Task: estimate the r2SCAN result for monoclinic Hg3SeS2 [Cc, #9].
Answer: mass density 7.59 g/cm^3, decomposition energy ΔE_d (compound minus competing phases) 25 meV/atom and atomization energy per atom 1.86 eV/atom

Task: estimate the r2SCAN+U result for Cu8Al15RhO32 [C2/m].
Answer: mass density 4.81 g/cm^3 and decomposition energy ΔE_d (compound minus competing phases) 39 meV/atom

Q: What does HSE06+D3 give for orthorhombic CsNdCdTe3 (cesium neodymium cadmium telluride) [Cmcm, #63]?
A: The mass density is 5.91 g/cm^3 and the decomposition energy ΔE_d (compound minus competing phases) is -10 meV/atom.
When it is measured, the density is 5.596 g/cm³ (orthorhombic, calculated from X-ray cell).

Q: What does r2SCAN give for monoclinic Co-Ir compound Co3Ir2 [C2/m, #12]?
A: The mass density is 14.92 g/cm^3, the decomposition energy ΔE_d (compound minus competing phases) is 68 meV/atom, the atomization energy per atom is 5.62 eV/atom and the Fermi-level density of states is 1.07 per eV per atom.

Task: estimate the r2SCAN result for perovskite InCrO3.
Answer: mass density 6.80 g/cm^3, decomposition energy ΔE_d (compound minus competing phases) 44 meV/atom and atomization energy per atom 4.97 eV/atom

Q: What does r2SCAN+rVV10 give for perovskite SrBiO3?
A: The mass density is 7.47 g/cm^3, the decomposition energy ΔE_d (compound minus competing phases) is -11 meV/atom and the atomization energy per atom is 4.67 eV/atom.

Q: What does LDA give for Ti5VRh6 [Immm]?
A: The mass density is 9.07 g/cm^3, the decomposition energy ΔE_d (compound minus competing phases) is 6 meV/atom and the Fermi-level density of states is 0.57 per eV per atom.

Q: What does r2SCAN+U give for La15YCu16O48 [Cm]?
A: The mass density is 7.12 g/cm^3 and the decomposition energy ΔE_d (compound minus competing phases) is 23 meV/atom.

Task: estimate the r2SCAN+rVV10 result for YGaI [P-3m1].
Answer: mass density 5.51 g/cm^3, decomposition energy ΔE_d (compound minus competing phases) -69 meV/atom, atomization energy per atom 4.16 eV/atom and Fermi-level density of states 0.20 per eV per atom

Q: What does r2SCAN+rVV10 give for ZnSnBi2 [I-42d]?
A: The mass density is 7.34 g/cm^3, the decomposition energy ΔE_d (compound minus competing phases) is 76 meV/atom, the atomization energy per atom is 2.48 eV/atom and the Fermi-level density of states is 0.05 per eV per atom.

Task: estimate the r2SCAN result for NbGa3 [I4/mmm].
Answer: mass density 8.00 g/cm^3, decomposition energy ΔE_d (compound minus competing phases) -20 meV/atom, atomization energy per atom 4.07 eV/atom and Fermi-level density of states 0.15 per eV per atom

Task: estimate the r2SCAN+rVV10 result for monoclinic ScTa3O9 (scandium tantalum oxide) [C2/c, #15].
Answer: mass density 5.81 g/cm^3, decomposition energy ΔE_d (compound minus competing phases) 258 meV/atom and atomization energy per atom 7.28 eV/atom